Computed values

Compound; Symmetry; Method; Birefringence at 589 nm (if below the direct band gap); Refractive index at 589 nm (for photon energies below the direct gap)
TiGeO4; Cmmm; r²SCAN with independent particles and HSE06's gap, at 589 nm; 0.168; 2.27
orthorhombic Au2 O10 Se3; Cmc2_1; r²SCAN with independent particles and HSE06's gap, at 589 nm; 0.257; 2.09
Cu2MgSiSeS3; Pmn21; r²SCAN+rVV10 with independent particles and HSE06's gap, at 589 nm; 0.111; 2.58
orthorhombic Mg1 O3 V1; Cmcm; r²SCAN+U with independent particles and r²SCAN+U's gap, at 589 nm; 0.277; 1.98
orthorhombic Ba1 F4 O1 Ti1; Pbcm; r²SCAN with independent particles and HSE06's gap, at 589 nm; 0.127; 1.76
GaAl2N3; Cm; r²SCAN with independent particles and G0W0's gap, at 589 nm; 0.035; 2.06
rhombohedral magnesium cyanamide; R-3m; r²SCAN with independent particles and HSE06's gap, at 589 nm; 0.754; 1.91
orthorhombic Al2 In1 N3; Cmc2_1; r²SCAN with independent particles and HSE06's gap, at 589 nm; 0.033; 2.21
orthorhombic Ba2 O5 Sc2; Pbam; r²SCAN with independent particles and HSE06's gap, at 589 nm; 0.021; 2.01
triclinic Cs1 S4 Sb2; P-1; r²SCAN with independent particles and HSE06's gap, at 589 nm; 0.460; 3.20
scheelite-type strontium molybdate; -; r²SCAN with independent particles and HSE06's gap, at 589 nm; 0.046; 1.99
orthorhombic Ga2 In1 N3; Cmc2_1; r²SCAN with independent particles and G0W0's gap, at 589 nm; 0.019; 2.49